Crystal	Symmetry	Case	Method	Remark	Strain energy [meV/atom]	Direction-averaged in-plane stress σ<sub>ip</sub> (positive for tension) [GPa]
Zr<sub>4</sub>GeSb<sub>7</sub>	Pm, monoclinic	(001) biaxial strain, ε = +1.6%	PET-MAD-S 1.6 (machine-learned potential)	-	6.056	2.505
ordered In<sub>0.25</sub>Ga<sub>0.75</sub>N	Cm, monoclinic	(100) biaxial strain, ε = -1%	GFN1-xTB (tight binding)	-	1.617	-1.906
ordered BiTe<sub>0.25</sub>Se<sub>0.75</sub>	R-3m, rhombohedral	(0001) biaxial strain, ε = +2%	GFN1-xTB (tight binding)	doubtful: it relaxed to a cell whose proportions differ from the given one's by over 8%	7.665	2.599
GaAlNP	P3m1, trigonal	(0001) biaxial strain, ε = +0.8%	SevenNet-l3i5 (machine-learned potential)	-	0.903	1.191
CoNi<sub>3</sub>Si<sub>8</sub>	Pm-3m, cubic	(001) biaxial strain, ε = -0.5%	DFT-r2SCAN	-	0.388	-0.974
InAlPAs	R3m, rhombohedral	+2% equibiaxial strain in (10-10), other strain components zero	DFT-PBEsol	-	9.416	3.029
WMoSTe<sub>2</sub>Se	Pmn2<sub>1</sub>, orthorhombic	(010) biaxial strain, ε = +2.4%	MACE-MPA-0+D3(BJ) (machine-learned potential)	-	12.91	3.899
RbYS<sub>2</sub>	R-3m, rhombohedral	(11-20) biaxial strain, ε = -2%	PET-OMAD-S (machine-learned potential)	-	6.653	-2.099